crystal & space group & case & theory & result \\
\hline
monoclinic Li$_{3}$TiV$_{3}$O$_{8}$ & C2/m & - & r²SCAN+U & magnetisation 0.16 T \\
trigonal Cs$_{3}$Mn$_{2}$InCl$_{9}$ & P$\bar{3}$m1 & - & r²SCAN+U+rVV10 & energy of formation -1.86 eV/atom \\
orthorhombic BaAlSn$_{2}$ & Cmcm & Mössbauer signal from 119Sn nuclei & r2SCAN meta-GGA & mean isomer shift against CaSnO3 or SnO2 2.15 mm/s \\
monoclinic RbUBr$_{5}$ & C2/c & - & r²SCAN+U shifted to the HSE06 gap & refractive index at long wavelengths 1.75; electronic permittivity 3.08; refractive index at 589 nm 1.80; birefringence at long wavelengths 0.070; birefringence at 589 nm 0.082; Abbe number 23 \\
tetragonal CsCaICl$_{2}$ & P4/mmm & - & r²SCAN+rVV10 & energy above hull 43 meV/atom; cohesive energy 3.79 eV/atom; density 3.43 g/cm³; formation energy with spin-orbit coupling -2.374 eV/atom \\
tetragonal Ir$_{3}$Si & I4/mcm & - & r2SCAN meta-GGA & elastic constant (C11) 467 GPa; elastic constant (C12) 229 GPa; elastic constant (C13) 239 GPa; elastic constant (C33) 549 GPa; elastic constant (C66) 161 GPa \\
Sr6Au(CN2)2N3 & P21212 & - & r2SCAN meta-GGA & bulk over shear modulus 2.21; longitudinal sound speed 4.51 km/s; transverse sound speed 2.39 km/s; mean sound speed 2.68 km/s; Debye temperature 305 K; minimum lattice thermal conductivity 0.76 W/(m K) \\
tetragonal Mg$_{4}$PdZn & I422 & - & r2SCAN meta-GGA & bulk modulus 62 GPa \\
CoNiPt2 & P4/mmm & - & r2SCAN meta-GGA & colour CIELAB (L*) 84; colour CIELAB (a*) -1; colour CIELAB (b*) 1; colour CIELAB (C*) 1 \\
orthorhombic Sr$_{2}$CuPuS$_{5}$ & Cmc2$_{1}$ & - & r2SCAN meta-GGA & energy above hull 49 meV/atom; cohesive energy 4.56 eV/atom; density 5.05 g/cm³; formation energy with spin-orbit coupling -1.742 eV/atom \\
MnSn3(PO4)4 & Pm & - & r²SCAN+U & field gradient Vzz (Mn) -4.69 ×10²¹ V/m²; field gradient's asymmetry (Mn) 0.78; quadrupole coupling size (Mn) 37.4 MHz; highest NQR line (Mn) 10.3 MHz \\
triclinic FeRu$_{2}$(CO)$_{6}$Cl$_{6}$·3H$_{2}$O & P$\bar{1}$ & - & r²SCAN+U+rVV10 & field gradient Vzz (Fe) 17.9 ×10²¹ V/m²; field gradient's asymmetry (Fe) 0.09 \\
orthorhombic BaPd$_{2}$Sb & Pmmn & - & r²SCAN+rVV10 & quadrupole coupling size (Pd) 203 MHz; highest NQR line (Pd) 60.8 MHz; field gradient Vzz (Sb) -10.3 ×10²¹ V/m²; field gradient's asymmetry (Sb) 0.27; quadrupole coupling size (Sb) 136 MHz; highest NQR line (Sb) 40.2 MHz \\
rhombohedral MgNiF$_{6}$ & R$\bar{3}$ & - & r²SCAN+U & electrons per atom (filled shells, Ni 3d) 7.7; band centre from the valence band top (filled shells, Ni 3d) -3.66 eV; electrons per atom (filled shells, F 2p) 5.6; band centre from the valence band top (filled shells, F 2p) -1.74 eV \\
monoclinic Pb(NH$_{3}$)$_{2}$F$_{2}$ & C2/m & - & r²SCAN+rVV10 & electron mass (at 2° from c) 0.55 m_e; electron mass (along b) 0.64 m_e; electron mass (at 2° from the normal to the bc plane) 1.2 m_e \\
tetragonal SrAg$_{2}$InSe$_{4}$ & I$\bar{4}$2m & - & r²SCAN+rVV10 & elastic constant (C11) 104 GPa; elastic constant (C12) 58.8 GPa; elastic constant (C13) 23.8 GPa; elastic constant (C33) 61.5 GPa; elastic constant (C44) 13.7 GPa; elastic constant (C66) 22.9 GPa \\